Computed values

| compound | symmetry | system | experimental value | theory | remark | result |
|---|---|---|---|---|---|---|
| Ce$_{2}$GaSb$_{4}$As | I4mm | - | - | r2SCAN meta-GGA | - | V/N 24.7 A^3/atom |
| TmZrSb | I4/mmm | +2.4% uniaxial deformation along [110] | - | DFT (PBEsol) | - | net spin moment 0.43 μB per atom |
| GaAl$_{4}$P$_{5}$ | R3m | - | - | DFT-LDA | - | heat of formation -0.60 eV/atom |
| HfZrTiSe6 | - | sheet | - | r2SCAN+rVV10 | doubtful: it includes the strain energy of another functional's geometry | heat of formation -1.39 eV/atom |
| Mo$_{6}$TlTe$_{8}$ | R$\bar{3}$ | - | - | DFT (PBEsol) | - | DOS near E$_{F}$ (about ±0.4 eV) 0.405 states/eV per atom |
| rutile vanadium(IV) oxide | - | +2% uniaxial deformation along [100] | unstrained VO2 (monoclinic, P21/c): band gap 0.7 eV (low-temperature semiconducting phase) | DFT (PBE) | - | theoretical E$_{g}$ 0.00 eV |
| CdMnTe$_{2}$ | Cm | -0.75% equibiaxial strain in (001) | - | DFT (PBE) | - | V/N 33.6 A^3/atom |
| Al3GaO6 | R3 | -1% biaxial strain in the (0001) plane | - | DFT (PBEsol) | - | E$_{strain}$ 3.240 meV per atom; direction-averaged in-plane stress σ$_{ip}$ (positive for tension) -5.577 GPa |
| TeBr$_{2}$ (tellurium(II) bromide) | P4$_{2}$/mnm | - | - | MACE-MPA-0 (machine-learned potential) | doubtful: it includes the strain energy of another functional's geometry | heat of formation -0.36 eV/atom |
| GaAl5As6 | Pmm2 | +1% uniaxial strain along [010] | - | DFT-LDA | - | directional harmonic mean hole mass ⟨1/m$_{h}$*⟩⁻¹ 0.196 mₑ |
| Ni$_{6}$As$_{2}$P | P$\bar{6}$ | +0.75% equibiaxial strain in (0001) | - | r2SCAN+rVV10 | - | V/N 11.8 A^3/atom |
| Mn$_{2}$ZrTiO$_{6}$ | R3 | +1.5% uniaxial deformation along [1$\bar{1}$00] | - | PBE+U | - | net spin moment 0.00 μB per atom |
| Pd$_{2}$GeSi | Pmn2$_{1}$ | +3% uniaxial deformation along [010] | - | DFT (PBE) | - | lattice constant a 3.404 Å; length of lattice vector b 5.992 Å; unit-cell edge length c 6.248 Å; ρ$_{calc}$ 8.172 g/cm3; mean nearest-neighbor separation 2.517 Å; minimum distance from Si to its nearest neighbors 2.466 Å |
| Ag2CuSn | Pm | - | - | PET-MAD-S 1.6 (machine-learned potential) | without LO-TO splitting | top zone-centre optical mode 173 cm^-1 |
| YLiOTe | P3m1 | - | - | DFT (PBE) | - | heat of formation -1.88 eV/atom |
| Ta$_{2}$WCo$_{9}$ | P$\bar{3}$m1 | - | - | SevenNet-l3i5 (machine-learned potential) | - | stiffness matrix element C44 92.13 GPa; Hill-averaged Poisson ratio 0.329; aggregate compressional wave velocity V$_{P}$ 5.709 km s⁻¹; transverse sound velocity v$_{t}$ of the polycrystalline aggregate 2.882 km s⁻¹; Debye characteristic temperature from elastic data 421.6 K |
| Cd2InGa3O8 | R-3m | - | - | r2SCAN+D3(BJ) | - | electron band mass 0.21 mₑ |
| CsInCl$_{4}$ | P4$_{2}$/nmc | -2.25% equibiaxial strain in (001) | - | DFT (PBEsol) | - | electron band mass 0.57 mₑ |
| ScInO$_{3}$ | P6$_{3}$/mmc | - | - | DFT-LDA | - | heat of formation -2.84 eV/atom |
| ZrSiC$_{2}$ | P3m1 | P3m1-type order, 38% pairs of dissimilar atoms | - | WC | - | theoretical E$_{g}$ 0.87 eV |
| Cd$_{3}$ZnS$_{2}$Se$_{2}$ | Pm | - | - | SevenNet-0 (machine-learned potential) | - | V/N 26.4 A^3/atom |
| Mn$_{2}$NiGaN | P4/mmm | - | - | vdW-DF-cx | - | V/N 10.6 A^3/atom |
| Ni3Cu3Sb2 | P-4m2 | - | - | MACE-MPA-0 (machine-learned potential) | - | heat of formation -0.02 eV/atom |
| Co$_{2}$GeSi | P2$_{1}$ | -1.6% equibiaxial strain in (100) | - | DFT (PBEsol) | - | V/N 11.1 A^3/atom |